Calculated properties

Crystal, Symmetry, Theory, Remark, Result
HfP2S6, P4_2/m, r²SCAN + spin-orbit coupling, -, r2SCAN-calculated gap including spin-orbit effects 2.09 eV
NbInS2, P-6m2, r²SCAN, -, "CIELAB lightness L* 71; CIELAB a* -4; colour coordinate b* -10; CIE 1976 a,b chroma 10"
Ba2Rh2Zn3, C2/m, r²SCAN, -, B0 60 GPa
Sn2MgTe4, C2/m, r²SCAN + spin-orbit coupling, -, valence-band spin splitting Δv 0.00 meV; valence-band spin-splitting coefficient α 0.00 eV Å; conduction-band spin splitting Δc 0.00 meV; coefficient α of the linear-in-k spin splitting in the conduction band 0.00 eV Å
Eu2Ta2O7Cl2, C2/m, r²SCAN, -, Eu 5d PDOS per atom integrated over occupied states 1.1; normalized first moment of the occupied Eu 5d projected density of states about the VBM -2.61 eV; Eu 4f PDOS per atom integrated over occupied states 6.2; normalized first moment of the occupied Eu 4f projected density of states about the VBM -1.00 eV; Ta 5d PDOS per atom integrated over occupied states 2.3; normalized first moment of the occupied Ta 5d projected density of states about the VBM -3.93 eV
SnLa4SbO, Cmcm, r²SCAN+rVV10, -, saturation magnetisation μ_0M_s 0.12 T; electron spin polarisation at εF 27 %
Np2O9P2, Cmce, r²SCAN, -, local magnetic moment on Np 2.48 Bohr magnetons
Ga5PtPdSr, Imm2, r²SCAN, -, bare conduction-electron plasma energy Ep 5.04 eV; minimum unscreened plasma energy over polarizations 4.33 eV; energy of the lowest plasmon mode 13.77 eV; plasmonic quality factor −ε1/ε2 at 633 nm 0.55; solar absorptivity of the opaque material 34 %; daylight transmission at 10 nm thickness 22 %
In5CoSc, P4/mmm, r²SCAN, "metallic, and in good metals electrons carry most of the heat", ratio of bulk to shear moduli (K/G) 2.12; longitudinal elastic wave velocity (vl) 4.14 km/s; transverse wave speed cT 2.23 km/s; Debye velocity 2.49 km/s; TD 269 K; lower limit of lattice thermal conductivity 0.63 W/(m K)
WFr2Br6, Fm-3m, r²SCAN+U+rVV10 shifted to the HSE06 gap, -, direct absorption coefficient at 589 nm 4.2 per μm; photovoltaic efficiency limit of a 0.5 μm film from direct optical transitions 19.7 %
MgSrBaSi2O7, P2_1, r²SCAN, -, Ba 5p PDOS per atom integrated over occupied states 5.9; normalized first moment of the occupied Ba 5p projected density of states about the VBM -9.87 eV; Si 3p PDOS per atom integrated over occupied states 0.9; normalized first moment of the occupied Si 3p projected density of states about the VBM -3.39 eV; O 2p PDOS per atom integrated over occupied states 5.3; normalized first moment of the occupied O 2p projected density of states about the VBM -1.85 eV
CaLi4N2, I4_1/amd, r²SCAN shifted to the HSE06 gap, -, long-wavelength index of refraction 2.24; ion-clamped dielectric constant 5.02; refractive index at a wavelength of 589 nm 2.49; birefringence in the long-wavelength limit 0.034; optical anisotropy Δn (589 nm) 0.078; photon energy at which the direct absorption coefficient reaches 1 μm⁻¹ 2.48 eV
HgFr2F4, I4/mmm, r²SCAN, -, minimum mercury–fluorine bond distance d_min 2.23 Å; minimum francium–fluorine bond distance d_min 3.05 Å
HfLa3P5, P6_3/mcm, r²SCAN, -, electronic DOS at the Fermi energy 0.24 per eV per atom
RuNbP, Pnma, r²SCAN, -, "CIELAB lightness L* 80; CIELAB a* 0.00; colour coordinate b* 0.00; CIE 1976 a,b chroma 0.00"
InAuS2, P2_1, r²SCAN + spin-orbit coupling, -, valence-band spin splitting Δv 4 meV; conduction-band spin splitting Δc 0.00 meV
KAsP2O8, P-3, r²SCAN, -, volume 13.1 Å^3/atom
YSrBO4, P2_1/m, r²SCAN, -, formation energy relative to the convex hull 62 meV per atom; energy of cohesion 6.64 eV per atom; density 4.96 g/cc
In2S3, R-3c, r²SCAN, -, ratio of bulk to shear moduli (K/G) 3.01; longitudinal elastic wave velocity (vl) 4.97 km/s; transverse wave speed cT 2.38 km/s; Debye velocity 2.68 km/s; TD 283 K; lower limit of lattice thermal conductivity 0.68 W/(m K)
YAcC3N6, R3, r²SCAN, -, energy offset between the first and second valence bands 0.02 eV
CeMnGe, P4/nmm, r²SCAN, -, E_form -0.65 eV per atom
VCeSrO4, I4mm, r²SCAN+U shifted to the HSE06 gap, -, long-wavelength index of refraction 2.10; ion-clamped dielectric constant 4.41; refractive index at a wavelength of 589 nm 2.16; birefringence in the long-wavelength limit 0.033; optical anisotropy Δn (589 nm) 0.055; photon energy at which the direct absorption coefficient reaches 1 μm⁻¹ 2.96 eV
NiTaB, Pnma, r²SCAN, -, "intraband plasma frequency 1.14 eV; r.m.s. Fermi speed 2.80 ×10⁵ m/s; ρ0 × λ 112 ×10⁻¹⁶ Ω m²; ħω_p,min 1.01 eV; max. plasma freq. 1.24 eV; figure of merit ρλ along the optimal transport axis 91.8 ×10⁻¹⁶ Ω m²"
AlTiSc2, P4/mmm, r²SCAN, -, ε2^inter(0.5 eV) 32; ε2^inter(0.75 eV) 32; ε2^inter(1 eV) 35; ε2^inter(1.25 eV) 32; ε2^inter(1.5 eV) 31; ε2^inter(2 eV) 17